Computed values

Task: estimate the r²SCAN result for Sc₄NCl₆ (#55) (crystal structure from r2SCAN, cell edges c, a, b in order of increasing length).
Answer: mean Fermi velocity vF 2.95 ×10⁵ m/s

Q: What does HISS give for a near-interface O vacancy in interface model 2 of SiO₂ on Si(001) (within a-SiO₂, 0.2 Å beyond interface 1, first shell of 2 Si) (remark: one site in one model; not converged with the cell's size; the same calculation in HSE06 missed its lab check)?
A: The spacing of the (q/q−1) and (q+1/q) charge transition levels, U_eff = ε(q/q−1) − ε(q+1/q), at q = +1 is -1.71 eV.